First-principles data

| compound | system | method | remark | shortest Rh–N bond length, q = +5 [Å] | off-center displacement of Rh (charge state +5) [Å] | shortest Rh–N bond length, q = +4 [Å] | off-center displacement of Rh (charge state +4) [Å] | shortest Rh–N bond length, q = +3 [Å] | off-center displacement of Rh (charge state +3) [Å] |
|---|---|---|---|---|---|---|---|---|---|
| anosovite-type N5Ta3 | rhodium-for-tantalum substitution, 8f site, 6-fold N coordination, ⟨d⟩ = 2.09 Å | HSE06 hybrid DFT | this charge state isn't settled | 1.82 | 0.27 | 1.89 | 0.22 | 1.94 | 0.12 |